Calculated properties

With the study of adsorption in HSE06+D4 (starting from r2SCAN's structures), we obtain for a LiBaAgSiO4(1 0 0) slab [I-4] (slab: large) an adsorption energy E_ads of CO calculated using HSE06 with the D4 dispersion correction of -1.13 eV.
With r2SCAN+U, we obtain for a cubic Co3O4(3 1 1) slab a surface energy σ of 2.01 J m⁻².
Calculations on CsHf11Bi3 [C2/m] with r2SCAN+rVV10 yield a shear modulus of 23 GPa and a modulus of elasticity of 60 GPa.
With r2SCAN, we obtain for Ti6CN5 [C2/m] a bulk modulus B of 288 GPa.
Calculations on CdZnGa4Se4S4 [P-42m] with r2SCAN yield a net magnetic moment μ of 0.00 μB/atom.
Calculations on CsSi3BP4 [P21/m] with vdW-DF-cx yield a density ρ of 3.14 g/cm3 and a decomposition energy ΔE_d (compound minus competing phases) of 99 meV per atom.
With r2SCAN, we obtain for CsRh8Al6Te2 [P4/mmm] a surface energy for the energetically favored orientation and termination of 0.24 J m⁻² and a work function ϕ of the energetically favoured termination of the easiest-to-form crystal face of 0.98 eV.
With r2SCAN, we obtain for LuYGe2 [Amm2] an E_f of -0.92 eV per atom.
Calculations on SrCu2GeSe4 [Ama2] with HSE06 yield a calculated smallest direct band-gap energy E_g,dir of 1.85 eV.
Calculations on YBiMg2O6 [R3] with r2SCAN yield a net magnetic moment μ of 0.00 μB/atom.
With r2SCAN, we obtain for Hf2Zr4Ru5Pd2Ag2 [I4/mmm] a bulk modulus B of 171 GPa.
Calculations on Y8Si5 [I4/mcm] with r2SCAN yield a bulk modulus B of 72 GPa.
Calculations on phenakite-type Be2GeO4 with r2SCAN yield a net magnetic moment μ of 0.00 μB/atom.
Calculations on K3Cu2Au11 [P21/m] with r2SCAN yield an E_f of -0.20 eV per atom.
Calculations on a BaCHF2(0001) slab [P-1] with r2SCAN+rVV10 yield a surface energy σ of 0.12 J m⁻².
With r2SCAN+rVV10, we obtain for a Si2O3Se(1 1 0) slab [Cm] a surface energy σ of 1.25 J m⁻².